{"compound": "In6GaBi2", "system": "(001) film, about 8 Å thick (on the ordered crystal's own axes), with Sn for the outermost In", "method": "AM05", "remark": "doubtful", "density of electronic states g(E) within roughly 0.2 eV on either side of the Fermi level [states/eV per atom]": 0.564}
{"compound": "ordered In0.75Ga0.25Se0.75S0.25", "space_group": "Pmc21, orthorhombic", "method": "HSE06+D3", "calculated VBM–CBM gap [eV]": 1.46}
{"compound": "In6P4SbAs", "space_group": "Pm, monoclinic", "method": "PET-OMat-S (machine-learned potential)", "bulk modulus K [GPa]": 51}
{"compound": "CsNa2Bi", "space_group": "P-3m1, trigonal", "system": "Te at the Bi position, 1 in 8", "method": "r²SCAN", "average distance from the impurity site to the 10 nearest atoms [Å]": 3.570, "change in cell volume per atom [%]": 27.58}
{"compound": "BaRu2As2", "system": "(101) surface slab, about 8 Å thick (on the ordered crystal's own axes), with Bi for the outermost As", "method": "r²SCAN", "density of electronic states g(E) within roughly 0.2 eV on either side of the Fermi level [states/eV per atom]": 0.859}
{"compound": "Ba2IrAgC", "space_group": "P4/mmm", "system": "neutral Ba vacancy, 30-atom cell, from the pure elements", "method": "LDA", "remark": "doubtful: it includes the strain energy of another functional's geometry", "defect formation enthalpy ΔHf [eV]": 3.05}
{"compound": "BaPdAg2Ga4", "space_group": "R-3m", "system": "(10-10) surface, 5.1 Å film", "method": "HSE", "work function Φ [eV]": 3.61}
{"compound": "(1 1 0)-oriented Y3CoTe surface", "space_group": "P21/m, monoclinic", "system": "13.8 Å film", "method": "HSE", "density of electronic states g(E) within roughly 0.2 eV on either side of the Fermi level [states/eV per atom]": 0.650}
{"compound": "TiCu2Ge", "space_group": "P4/mmm, tetragonal", "method": "GGA-PBEsol", "density of electronic states g(E) within roughly 0.4 eV on either side of the Fermi level [states/eV per atom]": 0.583}
{"compound": "La2Pt4Al3Sn", "space_group": "P-4m2, tetragonal", "system": "Zn at the Al position (4-fold site), 6.67% Zn", "method": "GGA-PBEsol", "density of electronic states g(E) within roughly 0.4 eV on either side of the Fermi level [states/eV per atom]": 0.604}
{"compound": "InGa6As3Sb4", "space_group": "Imm2, orthorhombic", "method": "HSE", "calculated max. energy gap near EF [eV]": 0.520, "calculated highest occupied to lowest unoccupied eigenvalue gap [eV]": 0.520}
{"compound": "(0 0 1)-oriented Ti2Au surface", "space_group": "I4/mmm, tetragonal", "system": "11.1 Å film", "method": "r²SCAN", "surface energy γ [J m⁻²]": 2.95}
{"compound": "Pd", "space_group": "Fm-3m", "system": "Re substituting for Pd, 3.7% Re", "method": "r²SCAN", "density of electronic states g(E) within roughly 0.4 eV on either side of the Fermi level [states/eV per atom]": 1.464}
{"compound": "CoPtCuAl5", "system": "(110) film, about 8 Å thick", "method": "HSE", "remark": "doubtful", "work function Φ [eV]": 4.66}
{"compound": "Au2Cu8Si", "system": "(100) surface slab, about 13 Å thick (on the ordered crystal's own axes), with Ag for the outermost Au", "method": "r²SCAN", "remark": "doubtful", "density of electronic states g(E) within roughly 0.2 eV on either side of the Fermi level [states/eV per atom]": 0.267}
{"compound": "V6MoSi", "space_group": "Pm-3", "method": "GGA-PBEsol", "density of electronic states g(E) within roughly 0.4 eV on either side of the Fermi level [states/eV per atom]": 0.965}
{"compound": "ordered NbAs0.5P0.5", "space_group": "Cm, monoclinic", "method": "r²SCAN", "density of electronic states g(E) within roughly 0.4 eV on either side of the Fermi level [states/eV per atom]": 0.249}
{"compound": "UO2F2", "system": "H at the F position in a sheet, 1 in 14", "method": "HSE", "CBM depth below vacuum [eV]": 5.35}
{"compound": "Sr2ZnSi2O7", "space_group": "P-421m, tetragonal", "system": "In at the Zn position, 1 in 4", "method": "GGA-PBEsol", "total magnetization of the cell [μ_B]": 0.926, "maximum spin magnetic moment on a single atom [μ_B]": 0.141}
{"compound": "CsAgCl2", "space_group": "Cmcm", "system": "(001) surface, 8.3 Å film", "method": "LDA", "CBM depth below vacuum [eV]": 3.17}
{"compound": "CeMnFeGe2", "space_group": "I-4m2, tetragonal", "method": "PET-OMat-S (machine-learned potential)", "mean atomic volume [Å3/atom]": 17.1}
{"compound": "4H-ZnS", "system": "Re at the Zn position (site 2 of 2), 1 in 16", "method": "r²SCAN", "total magnetization of the cell [μ_B]": 0.942, "maximum spin magnetic moment on a single atom [μ_B]": 0.434}
{"compound": "scheelite LuNbO4", "space_group": "I41/a", "system": "(001) surface, 8.1 Å film", "method": "HISS", "CBM depth below vacuum [eV]": 3.02}
{"compound": "In4Al3P5Sb2", "space_group": "Cm, monoclinic", "system": "neutral missing Al atom (site 3 of 3), 42-atom cell", "method": "r2SCAN+D3(BJ)", "remark": "doubtful", "total magnetization of the cell [μ_B]": 0.370, "maximum spin magnetic moment on a single atom [μ_B]": 0.073}